Q: What does DFT-LDA give for a 2D sheet of orthorhombic ScInS₃ [Cmc2₁, No. 36] (1L nanosheet)?
A: The cleavage energy is 0.20 J/m2.

Task: estimate the HSE06+D3 result for a 2D sheet of rhombohedral zirconium disulfide [R3̄m, No. 166] (1L nanosheet).
Answer: cleavage energy 0.22 J/m2

Task: estimate the r2SCAN+rVV10 result for a 2D sheet of monoclinic WSnS₂Se₂ [Cm, No. 8] (3-layer slab).
Answer: cleavage energy 0.36 J/m2

Task: estimate the DFT-LDA result for a 2D sheet of monoclinic ordered W₀.₅Mo₀.₅S₀.₅Te₁.₅ [P2₁/m, No. 11] (2-layer slab).
Answer: cleavage energy 0.24 J/m2

Q: What does rev-vdW-DF2 give for a sheet of AsSeCl [P3m1] (1 layer)?
A: The cleavage energy is 0.32 J/m2.

Task: estimate the rev-vdW-DF2 result for a sheet of MnGa2S4 [R3m] (1 layer).
Answer: cleavage energy 0.40 J/m2

Q: What does r2SCAN+D3(BJ) give for a 2D sheet of monoclinic V₂MoS₆ [C2/m, No. 12] (2-layer slab)?
A: The cleavage energy is 0.50 J/m2.

Task: estimate the r2SCAN+rVV10 result for a 2D sheet of monoclinic MoVSe₂Te₂ [Pm, No. 6] (3-layer slab).
Answer: cleavage energy 0.43 J/m2

Task: estimate the r2SCAN+D3(BJ) result for a sheet of ZrSnTe4 [Cmc21] (1 layer).
Answer: cleavage energy 0.37 J/m2

Task: estimate the r2SCAN+rVV10+SOC result for a sheet of Sn2Te3 [R-3m] (3 layers) (remark: doubtful).
Answer: cleavage energy 0.34 J/m2

Task: estimate the HSE06+D3 result for a 2D sheet of triclinic antimony trisulfide [P1̄, No. 2] (2-layer slab).
Answer: cleavage energy 0.23 J/m2

Q: What does SevenNet-l3i5+D3(BJ) (machine-learned potential) give for a sheet of ScBi4SbTe9 [Cm] (1 layer)?
A: The cleavage energy is 0.44 J/m2.

Task: estimate the r2SCAN+D3(BJ) result for a 2D sheet of monoclinic SiSSe [P2₁/c, No. 14] (3-layer slab).
Answer: cleavage energy 0.24 J/m2

Task: estimate the r2SCAN+rVV10 result for a 2D sheet of trigonal manganese ditelluride [P3̄m1, No. 164] (3-layer slab).
Answer: cleavage energy 0.45 J/m2

Q: What does MACE-MPA-0+D3(BJ) (machine-learned potential) give for a 2D sheet of monoclinic RhTeCl [C2/m, No. 12] (2-layer slab)?
A: The cleavage energy is 0.50 J/m2.

Q: What does r2SCAN+D3(BJ) give for a sheet of NbSn2S6 [C2/m] (1 layer)?
A: The cleavage energy is 0.32 J/m2.